We ran HSE06 on Bi<sub>4</sub>ScMg<sub>2</sub>Ba<sub>2</sub> (space group No. 12) (remark: doubtful: it includes the strain energy of another functional's geometry) and found that its enthalpy of formation is -0.82 eV/atom. We ran r²SCAN on Ni<sub>7</sub>Pt<sub>2</sub>Fe<sub>3</sub> (space group No. 115) and found that its enthalpy of formation is -0.19 eV/atom. When Co2Ni2GeSi3 (space group Fmm2) is calculated with LDA (remark: doubtful: it includes the strain energy of another functional's geometry), the enthalpy of formation is -0.38 eV/atom. When InBa<sub>2</sub>Te<sub>4</sub> (space group No. 11) is calculated with r²SCAN, the enthalpy of formation is -1.36 eV/atom. When Pt2PTe3 (space group P-3m1) is calculated with MACE-MPA-0 (machine-learned potential), the enthalpy of formation is -0.32 eV/atom. When AlSiO<sub>3</sub> (space group No. 162) is calculated with BEEF-vdW, the enthalpy of formation is -2.74 eV/atom. We ran PBEsol on Ga<sub>2</sub>Al<sub>2</sub>CoRuSc<sub>3</sub> (space group No. 6) and found that its enthalpy of formation is -0.62 eV/atom. When ordered ScSe<sub>0.5</sub>S<sub>0.5</sub> (space group No. 194) is calculated with LDA (remark: doubtful: it includes the strain energy of another functional's geometry), the enthalpy of formation is -1.99 eV/atom. We ran revTPSS on AlPt<sub>2</sub>Ti<sub>2</sub>Sb (space group No. 122) (remark: doubtful: it includes the strain energy of another functional's geometry) and found that its enthalpy of formation is -0.81 eV/atom. We ran PBEsol on Pd<sub>2</sub>HfSr (space group No. 123) and found that its enthalpy of formation is -0.61 eV/atom. When a 2D sheet of AlNi<sub>5</sub>Se<sub>2</sub> (space group No. 139) (1 layer thick) is calculated with r2SCAN+rVV10, the enthalpy of formation is -0.38 eV/atom. We ran r²SCAN on TaFeO<sub>4</sub> (space group No. 12) and found that its enthalpy of formation is -2.50 eV/atom. When ordered PbSe<sub>0.5</sub>Te<sub>0.5</sub> (space group No. 141) is calculated with PET-MAD-S 1.6 (machine-learned potential), the enthalpy of formation is -0.58 eV/atom. We ran MS-PBEl on ordered WSTe<sub>0.5</sub>Se<sub>0.5</sub> (space group No. 44) (remark: doubtful: it includes the strain energy of another functional's geometry) and found that its enthalpy of formation is -0.45 eV/atom. When Nb<sub>2</sub>NiS<sub>4</sub>TeSe (space group No. 2) is calculated with rVV10, the enthalpy of formation is -0.79 eV/atom. When Zr<sub>2</sub>Y<sub>3</sub>CaN<sub>6</sub> (space group No. 12) is calculated with r2SCAN+rVV10+SOC (remark: doubtful: it includes the strain energy of another functional's geometry), the enthalpy of formation is -1.96 eV/atom. When Ba4GaTaO8 (space group Cmmm) is calculated with PBEsol, the enthalpy of formation is -2.81 eV/atom. We ran rev-vdW-DF2 on a sheet of stibnite Sb2S3 (space group Pnma) (1 layer) and found that its enthalpy of formation is -0.26 eV/atom. We ran HSE06 on LaAu (space group Pnma) (remark: doubtful: it includes the strain energy of another functional's geometry) and found that its enthalpy of formation is -0.84 eV/atom. When AgCaF<sub>4</sub> (space group No. 88) is calculated with PBEsol, the enthalpy of formation is -2.43 eV/atom. We ran mBEEF on Cu<sub>2</sub>PdY<sub>3</sub> (space group No. 123) (remark: doubtful: it includes the strain energy of another functional's geometry) and found that its enthalpy of formation is -0.53 eV/atom. We ran MACE-MPA-0 (machine-learned potential) on AlB<sub>5</sub>N<sub>6</sub> (space group No. 5) and found that its enthalpy of formation is -1.12 eV/atom. When ordered SiSe<sub>0.75</sub>S<sub>0.25</sub> (space group No. 1) is calculated with HSE06 (remark: doubtful: it includes the strain energy of another functional's geometry), the enthalpy of formation is -0.36 eV/atom. We ran MACE-MPA-0 (machine-learned potential) on Au<sub>2</sub>In<sub>3</sub>Sb<sub>5</sub> (space group No. 12) and found that its enthalpy of formation is -0.02 eV/atom. When Ga<sub>3</sub>PAs<sub>2</sub> (space group No. 36) is calculated with MACE-MPA-0+D3(BJ) (machine-learned potential), the enthalpy of formation is -0.34 eV/atom. When Ca5LaN4 (space group C2/m) is calculated with MACE-MPA-0 (machine-learned potential), the enthalpy of formation is -0.88 eV/atom. When Zn<sub>2</sub>RuZr<sub>3</sub> (space group No. 164) is calculated with r²SCAN, the enthalpy of formation is -0.41 eV/atom. When PtTiSe<sub>4</sub> (space group No. 12) is calculated with r2SCAN+D3(BJ), the enthalpy of formation is -0.83 eV/atom. We ran LDA on Cs4KNaAs2 (space group P-6m2) (remark: doubtful: it includes the strain energy of another functional's geometry) and found that its enthalpy of formation is -0.48 eV/atom. We ran OFR2 on NbZrHf<sub>2</sub>N<sub>3</sub> (space group No. 160) (remark: doubtful: it includes the strain energy of another functional's geometry) and found that its enthalpy of formation is -1.50 eV/atom. We ran MACE-MPA-0 (machine-learned potential) on Ni<sub>2</sub>LaSbN (space group No. 63) and found that its enthalpy of formation is -0.67 eV/atom. We ran PET-OMat-S (machine-learned potential) on KCl<sub>2</sub> (space group No. 12) and found that its enthalpy of formation is -1.52 eV/atom.